Formula, Symmetry, Case, Functional, Remark, Result
InGaSe2, P3m1, "two-dimensional crystal, 2 layers", r2SCAN+D3(BJ), -, average distance from each atom to its closest neighbor 2.555 Å; z_max − z_min of the atomic positions 13.34 Å; mean layer spacing 8.156 Å
CsInVCl6(11-20) surface, P312, 13.0 Å film, hybrid DFT (HSE06), not the ground state, EA 3.46 eV
ZrSnS4, P1, -, r2SCAN+D3(BJ), -, lattice constant a 3.655 Å; b-axis lattice constant 6.416 Å; c 12.42 Å
SnGe3Se8, C2, "V_Ge⁰ (site 2 of 2), 36-atom cell, from the pure elements", r2SCAN+D3(BJ)-ATM+SOC, doubtful: it includes the strain energy of another functional's geometry, E_form 2.66 eV
La2Pt3InGe4, P-4m2, "V_Ge⁰ (site 1 of 3), 30-atom cell", SG4, -, D(E) averaged from about 0.4 eV below to about 0.4 eV above E_F 0.391 states/eV per atom
MgTa2N4, Cmcm, "S substituting for N (next to 2 Mg and 2 Ta), 1 in 24", DFT (r2SCAN), -, "lattice constant a 3.019 Å; b-axis lattice constant 9.983 Å; c 10.57 Å; ⟨d_NN⟩ (dopant site, 4-fold coordination) 2.391 Å; volumetric strain based on volume per atom 2.412 %"
Ca3Bi2Sb(10-10) surface, P63/mcm, 14.3 Å film, vdW-DF-cx, doubtful, work function Φ 3.55 eV
TaSn2S3Se3, Cm, -, MS2, doubtful: it includes the strain energy of another functional's geometry, E_f -0.56 eV/atom
TaVRh6, P4/mmm, "Ti_Ta, 1 in 4", HSE12s, -, D(E) averaged from about 0.4 eV below to about 0.4 eV above E_F 0.395 states/eV per atom
MgZn3Mo4O16, C2, -, DFT (PBEsol), -, alloy formation enthalpy from the P2/c parent compounds ZnMoO4 and MgMoO4 -0.360 meV atom⁻¹
CoSn2, I4/mcm, "Fe substituting for Co, 1 in 8", hybrid DFT (HSE06), -, substitutional energy 1.22 eV
Ni3In, P63/mmc, "Mg substituting for Ni, 1 in 18", MACE-MPA-0 (machine-learned potential), -, substitutional energy -0.08 eV
CoSeBr, C2/m, -, r2SCAN+rVV10, -, cell volume per atom 20.7 Å³/atom
Rh2AgZn3, P4/mmm, "neutral Ag-on-Rh antisite, 24-atom cell", DFT (PBEsol), -, D(E) averaged from about 0.4 eV below to about 0.4 eV above E_F 0.286 states/eV per atom
Y2CoPtC, P4/mmm, "Cu_Co, 1 in 6", DFT (r2SCAN), -, "lattice constant a 4.955 Å; c 3.583 Å; ⟨d_NN⟩ (dopant site, 2-fold coordination) 1.845 Å; volumetric strain based on volume per atom 0.551 %"
PtGeTe, Pca21, -, rVV10, -, calculated energy of the lowest unoccupied state relative to the highest occupied state 0.040 eV
NaBC, P-6m2, -, evGW@r2SCAN, -, calculated band gap E_g 1.15 eV
La4Ag3Cu(110) surface, P4/mmm, 13.1 Å film, DFT (r2SCAN), -, average distance from each atom to its closest neighbor 3.101 Å; extent of the slab's atomic coordinates along the surface normal 10.90 Å; minimum interatomic distance 2.943 Å
Ga8P3As3Sb2, Amm2, "V_Ga⁰ (next to 4 As), 32-atom cell", DFT (r2SCAN), -, average nearest-neighbor outward relaxation at the defect site -0.173 Å; largest displacement of a host atom 0.185 Å
Y8CTe3S3, R-3m, -, DFT (r2SCAN), -, lattice constant a 7.984 Å; c 20.98 Å
LiO2Cl, P42/ncm, "two-dimensional crystal, 3 layers", MVS, -, EA 1.65 eV
Cu2HgSiO4, Pmn21, -, DFT (r2SCAN), -, lattice constant a 6.488 Å; b-axis lattice constant 5.173 Å; c 5.721 Å; D_calc 7.261 g/cm^3; average distance from each atom to its closest neighbor 1.805 Å; mean bond length at the Hg site for 3-fold coordination 2.359 Å
RuNi3Si4, R3, "O_i⁰, 32-atom cell", WC, -, D(E) averaged from about 0.4 eV below to about 0.4 eV above E_F 0.268 states/eV per atom
LaIn, -, "(110)-oriented slab, about 14 Å thick, with Cd for the outermost In", DFT (PBEsol), -, D(E) averaged from about 0.2 eV below to about 0.2 eV above E_F 1.045 states/eV per atom
ZrRuPdGa, I-4m2, "neutral Ru-on-Pd antisite, 32-atom cell, from the pure elements", DFT (r2SCAN), -, E_form 0.18 eV
NbWSi3C5, P3m1, "C_Si⁰ (site 2 of 3), 40-atom cell, from the pure elements", MACE-MPA-0 (machine-learned potential), -, E_form 4.17 eV
Hf6ZnSn2, P-62m, -, MS1, doubtful: it includes the strain energy of another functional's geometry, E_f -0.33 eV/atom
TaPd5Al4, P4/mmm, "(110) surface, 4.2 Å film", DFT (PBEsol), -, work function Φ 4.62 eV
Rb2PdH2(001) surface, I4/mmm, 12.7 Å film, hybrid DFT (HSE06), -, calculated lowest direct bandgap 2.073 eV
Hf5Co2Au, I4/mcm, "Ga_Au, 1 in 4", DFT (r2SCAN), -, D(E) averaged from about 0.4 eV below to about 0.4 eV above E_F 0.879 states/eV per atom
Ba2Y2Ge2O, I4/mmm, "P_O, 1 in 5", SevenNet-l3i5+D3(BJ) (machine-learned potential), -, substitutional energy 4.09 eV
CuV2F12, -, "O substituting for F (site 6 of 6) in a sheet, 8.33% O", DFT (PBEsol), -, total magnetic moment per cell 2 Bohr magnetons; maximum site-projected spin moment 1.001 Bohr magnetons